Computed values

With MACE-MPA-0 (machine-learned potential), we obtain for Ge2STe (space group #160) ((0001) in-plane biaxial strain of -1.5%) (remark: doubtful: it relaxed to a cell whose proportions differ from the given one's by over 8%; without LO-TO splitting) a top optical phonon of 223 cm-1.
Calculations on RbCrSe2 (space group #166) (fixed CsCrSe2 cell) with OFR2 yield a net moment of 0.75 μB/atom.
Calculations on Cd3ZnS3Te (space group P3m1) (at 2 GPa) with r2SCAN0 yield a calculated band gap of 1.59 eV.
With PBEsol, we obtain for Co3Cu3Sn2 (space group #47) (uniaxially strained by +1% along [010]) a volume of 12.9 Å³/atom.